Simulation summary

## gas-phase oxidative addition of CH3CH2I to Ir(Me-amd)(CO)2, giving Ir(Me-amd)(C2H5)I(CO)2, Me-amd: N,N'-dimethylacetamidinate
ωB97X-D3(BJ) results
Hirshfeld charge q_Ir in reactant 1: 0.06 e
separation between the C and I atoms of the second reactant's reacting bond: 2.13 Å
Mayer bond order of the second reactant's reacting carbon–iodine bond: 1.03
q(C) (Hirshfeld, reacting atom of reactant 2): -0.08 e